Compound, Symmetry, System, Theory, Remark, Result
GaAlS2Se, Cm, "(010) surface plane, 9.3-Å-thick slab", r2SCAN, "doubtful: the cells may differ in a second way, such as a distortion that only some of them made, so their differences needn't come from the stated change", surface energy 0.48 J/m²
Au, Im-3m, "Nb substituting for Au, 1 in 32", r2SCAN, -, lattice constant a 3.277 Å; mean distance from the doped site to its 8 nearest neighbours 2.831 Å; change in volume per atom -0.087 %